| compound | symmetry | theory | result |
|---|---|---|---|
| Tl3OF | P21/m | r2SCAN+rVV10 | Vzz at the O nucleus -1.97 ×10²¹ V/m²; EFG asymmetry parameter η at the O site 0.85; absolute value of the nuclear quadrupole coupling constant of oxygen 1.22 MHz; highest zero-field quadrupole resonance frequency of the O nuclei 0.330 MHz; Vzz at the F nucleus 2.08 ×10²¹ V/m²; EFG asymmetry parameter η at the F site 0.24 |
| CaCF | #12 | r²SCAN | Vzz at the F nucleus -0.74 ×10²¹ V/m²; EFG asymmetry parameter η at the F site 0.29 |
| MgZr2Pd9 | #123 | r²SCAN | Vzz at the Mg nucleus 0.15 ×10²¹ V/m²; EFG asymmetry parameter η at the Mg site 0.00; absolute value of the nuclear quadrupole coupling constant of magnesium 0.706 MHz; highest zero-field quadrupole resonance frequency of the Mg nuclei 0.212 MHz; Vzz at the Zr nucleus -0.19 ×10²¹ V/m²; EFG asymmetry parameter η at the Zr site 0.00 |
| TaNb2VSe8 | #160 | r2SCAN+rVV10 | Vzz at the Ta nucleus -17.6 ×10²¹ V/m²; EFG asymmetry parameter η at the Ta site 0.00; absolute value of the nuclear quadrupole coupling constant of tantalum 1348 MHz; highest zero-field quadrupole resonance frequency of the Ta nuclei 289 MHz; Vzz at the V nucleus -6.26 ×10²¹ V/m²; EFG asymmetry parameter η at the V site 0.00 |
| RbBiCu2F8 | #97 | r2SCAN+U | Vzz at the F nucleus 10.3 ×10²¹ V/m²; EFG asymmetry parameter η at the F site 0.34 |
| La3Si2O8F | #15 | r²SCAN | Vzz at the Si nucleus -0.99 ×10²¹ V/m²; EFG asymmetry parameter η at the Si site 0.21; Vzz at the F nucleus -2.08 ×10²¹ V/m²; EFG asymmetry parameter η at the F site 0.56 |
| Ba5Sn2As | #140 | r²SCAN | Vzz at the Sn nucleus 19.1 ×10²¹ V/m²; EFG asymmetry parameter η at the Sn site 0.29; Vzz at the As nucleus 2.85 ×10²¹ V/m²; EFG asymmetry parameter η at the As site 0.00; absolute value of the nuclear quadrupole coupling constant of arsenic 21.4 MHz; highest zero-field quadrupole resonance frequency of the As nuclei 10.7 MHz |
| Rh4AgIn5 | #123 | r²SCAN | Vzz at the Ag nucleus 2.99 ×10²¹ V/m²; EFG asymmetry parameter η at the Ag site 0.00 |